Computed values

Task: estimate the optB88-vdW//r2SCAN+rVV10 result for the reaction Hf(NMe2)4 → HfC8H24N4(H)* (in which the surface's O-H bond parts, with what it took from the surface in brackets; Hf(NMe2)4 = tetrakis(dimethylamido)hafnium) at a full inhibitor layer of (diethylamino)trimethylsilane (bound by SiMe3(NEt2) + H* → SiC3H9* + C4H11N; 2.5 per nm²), less one molecule per cell, on amorphous HfO2 with 6.7 OH per nm² (1.19 nm² cell) (remark: not checked against measurements; a product has no bond to the surface, and might desorb; one patch of a glass that a learned potential made).
Answer: reaction energy (from the separated reactants to the adsorbed products) -1.12 eV

Q: What does rev-vdW-DF2//r2SCAN+rVV10 give for W(CO)6 adsorbed on clean TiN(100) (surface cell area 1.16 nm²) (remark: not checked against measurements)?
A: The molecular adsorption energy (negative if bound) is -1.13 eV.